Q: What does RPBE//rev-vdW-DF2 give for *Al(CH₃O)Cl → *AlCl + *CH₃O on the Al-terminated (110) facet of Al₃Ta (remark: this method puts whole depositions too far uphill)?
A: The reaction energy (each species adsorbed separately) is 0.73 eV.

Q: What does r²SCAN+rVV10 give for the etch step HCl(g) → Cl (on 3 Y) + H (on 1 O) (HCl splitting its H-Cl bond, starting over Y and O) on pristine bixbyite Y₂O₃(111) (1.94 nm² surface cell) (remark: not checked against measurements)?
A: The reaction energy (from the separated reactants to the product) is -3.51 eV.

Q: What does optB88-vdW//rev-vdW-DF2 give for the SiCl₂N(CH₃)₂* ⟶ SiClN(CH₃)₂* + Cl* dissociation on the mixed Ru/Si-terminated (110) facet of RuSi (CsCl type) (remark: not checked against measurements)?
A: The reaction energy (each species adsorbed separately) is 0.25 eV.

Task: estimate the rev-vdW-DF2//r²SCAN+rVV10 result for the reaction SiH2(g) → SiH2* (addition to dangling bonds; the Si atom bridges the two sites) at two neighbouring top atoms (bare C and bare C) on 4H-SiC(0001̄) with all other sites capped by H (0.98 nm² surface cell) (remark: not checked against measurements; a structure isn't fully relaxed).
Answer: reaction energy (from the separated reactants to the product) -5.07 eV

Q: What does optB88-vdW//rev-vdW-DF2 give for C₂H₅* → CH₃* + CH₂* on Rh(111) (remark: not checked against measurements)?
A: The reaction energy (each species adsorbed separately) is 0.26 eV.

Q: What does r²SCAN+rVV10 give for the reaction Si-CH3 + H2 → Si-H + CH4 of one molecule with one Si-CH3 bond in porous OSG low-k dielectric (SiCOH) with Si:CH3 = 3:2 (represented by Si₂₇C₁₈O₄₅H₅₄) (scission of a representative 1.83 Å bond, with 3 O and 1 C around the attacked silicon and 3 H and 1 Si around the leaving carbon, whose other bonds lie 110°, 110° and 112° from it) (remark: this method missed its lab check on reaction energies; the glass is a bond-switching model)?
A: The reaction energy (from the free gas and the empty glass, with the by-product removed to the gas, negative if favourable) is -0.04 eV.

Q: What does RPBE//rev-vdW-DF2 give for the reaction Ru(CH2CHCHCH)(PhEt)* → Ru(PhEt)* + CH2CHCHCH* on Ru(10-11) (PhEt: ethylbenzene) (remark: this method puts whole depositions too far uphill)?
A: The reaction energy (each species adsorbed separately) is -0.88 eV.

Task: estimate the r²SCAN+rVV10 result for the reaction C6H15OSi* + H* → C6H16OSi at a full inhibitor layer of butyl(dimethylamino)dimethylsilane (bound by SiMe2(nBu)(NMe2) + H* → SiC6H15* + C2H7N; 2.5 per nm²) on amorphous HfO₂ surface bearing 6.7 OH groups per nm² (1.19 nm² supercell) (remark: this method missed its lab check on layers' densities and losses; one patch of a glass that a learned potential made; other bonds change too).
Answer: reaction energy (to the separated products) 1.75 eV and desorption energy of the gaseous product 1.48 eV

Task: estimate the RPBE//rev-vdW-DF2 result for the surface step CH₃C(O)₂CHC(CH)O* + O* → CH₃C(O)₂CHC(C)O* + OH* on the (110) face of molybdenum (remark: not checked against measurements).
Answer: reaction energy (each species adsorbed separately) 0.83 eV

Task: estimate the r²SCAN+rVV10//rev-vdW-DF2 result for the reaction Ta(CH3)3Cl2* → Ta(CH3)2Cl2* + CH3* on Si-terminated TaSi2(10-12) (remark: this method puts whole depositions too far uphill; the surface itself rearranges).
Answer: reaction energy (each species adsorbed separately) -1.14 eV

Task: estimate the rev-vdW-DF2 on r²SCAN+rVV10 geometries result for the reaction La-O + H2O → La-OH + H-O of one molecule with one La-O bond in amorphous LaAlO3 (mean over 3 typical bonds) (remark: the same calculation in r2SCAN+rVV10 missed its lab check on reaction energies; a learned potential made the glass; the search is unsure in glasses with a metal; many such bonds gave no path; at some sites the attacked bond doesn't fully break; at some sites it includes a lasting rearrangement of the glass).
Answer: reaction energy (from the free gas and the empty glass, negative if favourable) -0.21 eV

Task: estimate the RPBE//r²SCAN+rVV10 result for the etch step (*Si)SnF3 + *Si-F → *Si + *Si + SnF4(g) (SnF4 leaving, with a neighbour's F; once the site has reacted with 2 F2; Sn in place of the reacting Si atom) on Si(100)-(2×1), with one F on each dimer atom (1.18 nm² cell) (remark: r2SCAN+rVV10 missed its lab check on desorption; may include the relief of strain in an etched pit).
Answer: reaction energy (to the separated products) 1.40 eV

Task: estimate the RPBE//rev-vdW-DF2 result for the formation of Mo(NH₂)* and HI* from Mo(NH₂)I* and H* on the (001) facet of β-Mo₂N terminated by both molybdenum and nitrogen (remark: this method puts whole depositions too far uphill; the program warned about an electronic state).
Answer: reaction energy (each species adsorbed separately) 2.57 eV

Task: estimate the PBE0-D3(BJ) on r²SCAN+rVV10 geometries result for the reaction Ta-O + H2O → Ta-OH + H-O of one molecule with one Ta-O bond in Ta₂O₅ with an amorphous structure (attack at the Ta of one TaO5 unit, 1.81 Å bond taken as typical, leaving O shared by 2 Ta with a bridging angle of 141°) (remark: the same calculation in r2SCAN+rVV10 missed its lab check on reaction energies; a learned potential made the glass; the search is unsure in glasses with a metal; the attacked bond doesn't fully break).
Answer: reaction energy (from the free gas and the empty glass, negative if favourable) 0.08 eV

Task: estimate the rev-vdW-DF2 result for cleavage of iodine from surface-bound TiI₃, with TiI₂ and I both staying adsorbed, on Al₃Ti(110) terminated by aluminum (remark: this method puts whole depositions too far uphill).
Answer: reaction energy (each species adsorbed separately) 0.16 eV

Task: estimate the RPBE//r²SCAN+rVV10 result for the etch step *Cu + *H → CuH(g) (the Cu is an adatom, and takes H from the terrace) on Cu(111) bearing 1.1 terrace H per nm² (0.88 nm² surface cell) (remark: not checked against measurements).
Answer: reaction energy (to the separated products) 1.77 eV

Task: estimate the optB88-vdW//r²SCAN+rVV10 result for the reaction Mo(cht)(CO)3 → Mo(cht)(CO)2* + CO (Mo(cht)(CO)3 = tricarbonyl(cycloheptatriene)molybdenum) at a full inhibitor layer of butylphosphonic acid (bound by BuPO3H2 + OH* → PC4H10O3* + H2O; 3.4 per nm²), less one molecule per cell, on amorphous SiO₂ surface bearing 4.1 OH groups per nm² (1.45 nm² supercell) (remark: not checked against measurements; a spectator ligand has slipped on or left its metal; one patch of a glass that a learned potential made; the slab has a lower form).
Answer: reaction energy (from the separated reactants to the adsorbed products) 0.99 eV and reaction energy (from the separated reactants to the separated products) 1.21 eV

Q: What does RPBE//rev-vdW-DF2 give for the dissociation of adsorbed AlHCl into adsorbed AlH and Cl on the Al/Sc-terminated Al₃Sc(111) surface (remark: this method puts whole depositions too far uphill)?
A: The reaction energy (each species adsorbed separately) is 0.22 eV.

Task: estimate the r²SCAN+rVV10 result for the etch step (*N)2(*NH)Hf(NH2) + HF(g) + H2O(g) → (*N)2(*NH)HfF + H2O(g) + NH3(g) (HF replacing NH2, with H2O as the proton's relay; Hf in place of the reacting Si atom; the site also has a dative bond to *NH) on β-Si₃N₄(0001) (NH₂: 6.0 nm⁻², NH: 6.0 nm⁻²) (1.50 nm² surface cell) (remark: not checked against measurements).
Answer: reaction energy (from the separated reactants to the separated products) -1.38 eV, reaction energy (from the separated reactants to the adsorbed products, before desorption) -2.34 eV and desorption energy of both gaseous products 0.96 eV

Task: estimate the rev-vdW-DF2 result for the reaction WO(Cp)* → WO* + (Cp)* on W(110) (remark: this method puts whole depositions too far uphill).
Answer: reaction energy (each species adsorbed separately) 0.37 eV

Task: estimate the optB88-vdW//rev-vdW-DF2 result for cleavage of hydrogen from surface-bound CH₃CH₂CH₃, with CH₃CH₂CH₂ and H both staying adsorbed, on Mo₃Si(110) terminated by silicon (remark: not checked against measurements).
Answer: reaction energy (each species adsorbed separately) 0.29 eV

Task: estimate the optB88-vdW//r²SCAN+rVV10 result for the reaction [C2H5O]* + Hf(NMe2)4 → NMe2* + [C2H5O]Hf(NMe2)3 (Hf(NMe2)4 = tetrakis(dimethylamido)hafnium) at a full inhibitor layer of ethanol (bound by EtOH + OH* → C2H5O* + H2O; 3.4 per nm²) on model native oxide of Mo: a-MoO₃, 4.1 OH nm⁻² (1.46 nm² supercell) (remark: not checked against measurements; one patch of a glass that a learned potential made).
Answer: reaction energy (from the separated reactants to the adsorbed products) -2.21 eV and reaction energy (from the separated reactants to the separated products) -0.59 eV

Q: What does rev-vdW-DF2//r²SCAN+rVV10 give for the etch step HBr(g) → Br (on 3 Pd) + H (on 3 Pd) (HBr breaking its H-Br bond) on Pd(111) at zero adsorbate coverage (1.05 nm² surface cell) (remark: not checked against measurements; its electronic state is in doubt)?
A: The reaction energy (from the separated reactants to the product) is -1.85 eV.

Q: What does optB88-vdW//r²SCAN+rVV10 give for the reaction MoCp2H2 → C10H11Mo* + H* (by C-H scission; MoCp2H2 = bis(cyclopentadienyl)dihydridomolybdenum) on bare (111) face of platinum (1.07 nm² supercell) (remark: not checked against measurements; its electronic state is in doubt)?
A: The reaction energy (from the separated reactants to the adsorbed products) is -3.04 eV.

Task: estimate the rev-vdW-DF2 result for SiBrI_ads → SiI_ads + Br_ads on silicon-terminated tetragonal WSi₂(112) (remark: not checked against measurements).
Answer: reaction energy (each species adsorbed separately) -0.32 eV

Q: What does optB88-vdW//rev-vdW-DF2 give for Al(CH₃CH(CH₂)CH₃)3Cl* → Al(CH₃CH(CH₂)CH₃)2Cl* + CH₃CH(CH₂)CH₃* on the Al/Rh-terminated RhAl(110) surface (remark: this method puts whole depositions too far uphill; an adsorbate has partly split)?
A: The reaction energy (each species adsorbed separately) is -0.88 eV.

Task: estimate the optB88-vdW//rev-vdW-DF2 result for (CH₃)₂NNH₂* → CH₃N(CH₂)NH₂* + H* on Ir(111) (remark: not checked against measurements).
Answer: reaction energy (each species adsorbed separately) -0.35 eV

Q: What does rev-vdW-DF2 give for Ru(CH₃C(CH₂)CH₃)Cl(CO)₃* → RuCl(CO)₃* + CH₃C(CH₂)CH₃* on the Al-terminated RuAl(100) surface (remark: this method puts whole depositions too far uphill)?
A: The reaction energy (each species adsorbed separately) is -0.69 eV.

Q: What does r²SCAN+rVV10 give for the reaction Y-O + H2O → Y-OH + H-O of one molecule with one Y-O bond in amorphous Y2Si2O7 (mean over 3 typical bonds) (remark: this method missed its lab check on reaction energies; a learned potential made the glass; the search is unsure in glasses with a metal; many such bonds gave no path; at some sites the attacked bond doesn't fully break)?
A: The reaction energy (from the free gas and the empty glass, negative if favourable) is 0.03 eV.

Task: estimate the RPBE//rev-vdW-DF2 result for CH₂CCH* → CHCCH* + H* on the N-terminated ε-TaN(101̄1) surface (remark: not checked against measurements).
Answer: reaction energy (each species adsorbed separately) 0.26 eV

Q: What does optB88-vdW//r²SCAN+rVV10 give for the reaction MoCl5 → MoCl4* + Cl* at a full inhibitor layer of butanethiol (bound by BuSH + OH* → C4H9S* + H2O; 4.1 per nm²) on amorphous WO₃ with 4.1 OH/nm² (model of the native oxide on W) (1.46 nm² supercell) (remark: not checked against measurements; one patch of a glass that a learned potential made)?
A: The reaction energy (from the separated reactants to the adsorbed products) is -1.01 eV.

Q: What does rev-vdW-DF2 give for H loss from CH₂N* to give HCN* and H* on Si-terminated C49-TiSi₂(021) (a axis shortest, b axis longest) (remark: not checked against measurements)?
A: The reaction energy (each species adsorbed separately) is 0.21 eV.